formula  symmetry  system  theory  remark  magnetic moment [μB/atom]
BaYb2NiO5(100) surface  #71  slab thickness = 7.4 Å  DFT-PBEsol  doubtful: the cells may be in different spin or electronic states, so their differences needn't come from the stated change; 4f moments left out  0.11
Cs2MnSnTe4(001) surface  #70  slab thickness = 12.7 Å  DFT-PBEsol  -  0.62
CrCo3  -  thin (0001)-oriented layer, ~8 Å thick, outermost Co replaced by Ni  DFT-PBEsol  doubtful  0.33
Fe2Rh3Cu(10-10) surface  #164  slab thickness = 3.6 Å  DFT-r2SCAN  -  1.68